First-principles data

BaRhGa (P4/nmm, tetragonal); r²SCAN+rVV10; bulk modulus: 31 GPa
MnRuIrGa (F-43m, cubic); DFT (r2SCAN); bulk modulus: 232 GPa
Ba2Sm2Fe4O11 (Cmmm, orthorhombic); r²SCAN+U; bulk modulus: 160 GPa
(VO)3(AsO4)2·2H2O (P-1); r²SCAN+U; bulk modulus: 79 GPa
ScMnCoC2 (I-4m2, tetragonal); DFT (r2SCAN); bulk modulus: 167 GPa
SrAg6As2 (P4/mmm, tetragonal); DFT (r2SCAN); bulk modulus: 73 GPa
Nb5GaSn2 (I4/mcm, tetragonal); DFT (r2SCAN); bulk modulus: 168 GPa
GaRhF6 (R-3); DFT (r2SCAN); bulk modulus: 54 GPa
Ti2Fe2IrPtGa2 (P-4m2, tetragonal); DFT (r2SCAN); bulk modulus: 180 GPa
Pd3Pt2Cu (P4/mmm, tetragonal); DFT (r2SCAN); bulk modulus: 208 GPa
IrPdSb (P21/m, monoclinic); DFT (r2SCAN); bulk modulus: 150 GPa
PtSi (P4/nmm); DFT (r2SCAN); bulk modulus: 196 GPa
LaBiO2S (P3m1, trigonal); DFT (r2SCAN); bulk modulus: 104 GPa
SrY5S6 (C2/m, monoclinic); DFT (r2SCAN); bulk modulus: 91 GPa
gadolinium oxycarbonate (Gd2O2(CO3)) (Cmcm, orthorhombic); DFT (r2SCAN); bulk modulus: 134 GPa
NbNi2Al3 (P4/mmm, tetragonal); DFT (r2SCAN); bulk modulus: 169 GPa